Computed values

Crystal; Symmetry; Case; Theory; Remark; Result
InBi2; P6/mmm; +1.6% uniaxial strain along [1-100], other dimensions held; PET-OMAD-S (machine-learned potential); -; "ΔE vs. the undeformed cell 1.363 meV/atom; applied uniaxial stress (σ > 0 for tension) 0.905 GPa"
tetragonal ZrTa2Fe3; No. 123; ferromagnetic configuration; HSE06; doubtful; formation enthalpy 0.1 eV atom⁻¹
orthorhombic VRuCoNi; No. 47; lattice fixed to that of VRuCoPt; PBEsol+SOC; -; total magnetic moment per atom 0.3 μ_B/atom
rhombohedral ScGe3O6H3; No. 160; -; r2SCAN; -; formation enthalpy -1.5 eV atom⁻¹
cubic VCrMnGe; No. 216; [110] axis strained uniaxially by -3.6%; PBEsol; doubtful; "density ρ 8.105 g/cc; average distance from each atom to its closest neighbor 2.450 angstrom; shortest Cr–X distance (X in the first shell) 2.456 angstrom; longest Cr–X distance (X = first-shell neighbor) 2.515 angstrom; average transverse strain 1.264 %"
orthorhombic Ag5PO4F2; No. 38; [100] axis strained uniaxially by -3%; HSE06; -; "computed minimum vertical band gap 2.026 eV; ΔE vs. the undeformed cell 2.879 meV/atom; applied uniaxial stress (σ > 0 for tension) -1.932 GPa"
orthorhombic Ta12RhAuSb2; No. 25; under biaxial strain of +0.8% in the (001) plane; r2SCAN; -; average volume per atom 18 Å3/atom
monoclinic BaSeP2O8; No. 12; -; PBEsol; -; average volume per atom 14 Å3/atom
tetragonal NbNi2Al3; No. 123; -; PBEsol; -; formation enthalpy -0.6 eV atom⁻¹
RuZn7; Fm-3m; +1% uniaxial strain along [001]; r2SCAN; -; average volume per atom 14 Å3/atom
Mn5Ru; Amm2; -; r2SCAN; -; "density ρ 9.447 g/cc; average distance from each atom to its closest neighbor 2.441 angstrom; a 4.014 angstrom; lattice parameter b 2.536 angstrom; c-axis length 12.98 angstrom; ⟨d⟩ from the Ru site to its 12 NNs 2.528 angstrom"
Pb2STe; Fddd; I41/amd order; r2SCANh; -; computed energy gap 1.0 eV
trigonal Zr3TiC2Ge2; No. 156; -; HISS+SOC; -; density of states within about 0.2 eV of the Fermi energy 0.274 states/eV per atom
orthorhombic FePt2Pd; No. 47; -; MS-B86bl; -; total magnetic moment per atom 1.0 μ_B/atom
trigonal RuCo4Ni; No. 156; -; PBEsol; -; computed energy gap 0.0 eV
NaAlSe2; I-42d; -; PBEsol; -; "harmonic mean of the directional hole effective masses 0.551 m_e; elastic stiffness coefficient c11 66.60 GPa; elastic stiffness coefficient c12 24.79 GPa; elastic stiffness coefficient c13 26.42 GPa; elastic stiffness coefficient c33 24.12 GPa"